Calculated properties

rev-vdW-DF2//r2SCAN+rVV10 predicts that the reaction Ga* + F* + Al(CH3)3(g) → Ga(CH3)* + AlF(CH3)2(g) at a top Ga atom (originally bonded to 5 F) on GaF3(01-12) at its fivefold site (2.01 nm² cell) (remark: not checked against measurements; a state may be metastable) has a ΔE_rxn for the ligand-uptake step of -0.71 eV.
HSE06-D3(BJ)//r2SCAN+rVV10 gives the reaction Zr* + F* + Si(CH3)3(OCH3)(g) → Zr(OCH3)* + SiF(CH3)3(g) at a top Zr atom (originally bonded to 6 F) on ZrF4 (β polymorph), (100) surface (1.54 nm² surface cell) (remark: not checked against measurements) a ΔE_rxn for the ligand-uptake step of -0.61 eV.
RPBE//r2SCAN+rVV10 gives the reaction Al* + Hhfac(g) → Al(hfac)* + H* (on O) at a top Al atom (originally bonded to 3 O) on clean α-Al2O3(0001) surface (1.37 nm² surface cell) (remark: not checked against measurements) a ΔE_rxn for the ligand-uptake step of -1.60 eV.
r2SCAN+rVV10 gives the reaction Rh* + Hacac(g) → Rh(acac)* + 0.5 H2(g) at the added Rh atom (originally bonded to 3 Rh) on Rh(111) + adatom (1.55 nm² surface cell) (remark: not checked against measurements; r2SCAN+rVV10's magnetism here may be an artefact) a ΔE_rxn for the ligand-uptake step of -1.72 eV.
RPBE//r2SCAN+rVV10 gives the reaction Hf(CH3COO)2* + F* + CH3COOH(g) → Hf(CH3COO)3* + HF(g) at a top Hf atom (originally bonded to 6 F) on (100) HfF4 surface (1.52 nm² surface cell) (remark: not checked against measurements) a ΔE_rxn for the ligand-uptake step of 0.37 eV.
HSE06-D3(BJ)//r2SCAN+rVV10 gives the reaction Al(C2H5)* + F* + C2H6(g) → Al(C2H5)2* + HF(g) at the added Al atom (originally bonded to 5 F) on α-AlF3 (01-12) surface with one additional AlF3 unit on it (1.92 nm² surface cell) (remark: not checked against measurements; a state may be metastable) a ΔE_rxn for the ligand-uptake step of 2.29 eV.
rev-vdW-DF2//r2SCAN+rVV10 gives the reaction Zr(NH3)* + NH3(g) → Zr(NH3)2* at the added Zr atom (originally bonded to 6 F) on β-ZrF4(100) bearing one additional ZrF4 unit (1.54 nm² surface cell) (remark: not checked against measurements) a ΔE_rxn for the ligand-uptake step of -1.37 eV.
r2SCAN+rVV10 predicts that the reaction In(OCH3)* + F* + CH3OH(g) → In(OCH3)2* + HF(g) at a top In atom (originally bonded to 6 F) on (01-12) InF3 surface (1.17 nm² surface cell) (remark: not checked against measurements) has a ΔE_rxn for the ligand-uptake step of 0.23 eV.
ωB97M-V//r2SCAN+rVV10 predicts that the reaction Y(CH3)* + F* + CH4(g) → Y(CH3)2* + HF(g) at a top Y atom (originally bonded to 3 O and 3 F) on fluorine-terminated bixbyite-type Y2O3(111) with a F surface density of 3.1 nm⁻² (1.94 nm² surface cell) (remark: not checked against measurements; a state may be metastable) has a ΔE_rxn for the ligand-uptake step of 3.01 eV.
rev-vdW-DF2//r2SCAN+rVV10 gives the reaction Ga(CH3COO)2* + CH3COOH(g) → Ga(CH3COO)3* + H* (on O) at a top Ga atom (originally bonded to 3 O) on bare β-Ga2O3(010) (1.37 nm² cell) (remark: not checked against measurements; a state may be metastable; the surface is metastable, as it has a lower form) a ΔE_rxn for the ligand-uptake step of -1.77 eV.
r2SCAN+rVV10 gives the reaction Mg* + Cl* + HI(g) → MgI* + HCl(g) at a top Mg atom (originally bonded to 5 Cl) on (10-14) MgCl2 surface (1.56 nm² surface cell) (remark: not checked against measurements) a ΔE_rxn for the ligand-uptake step of 0.13 eV.
RPBE//r2SCAN+rVV10 predicts that the reaction Co(Me2amd)* + Cl* + H(Me2amd)(g) → Co(Me2amd)2* + HCl(g) (Me2amd = N,N'-dimethylacetamidinate) at the added Co atom (originally bonded to 4 Cl) on CoCl2(10-14) with one added CoCl2 unit (1.49 nm² surface cell) (remark: not checked against measurements; another spin state is close in energy; its electronic state is in doubt) has a ΔE_rxn for the ligand-uptake step of 0.53 eV.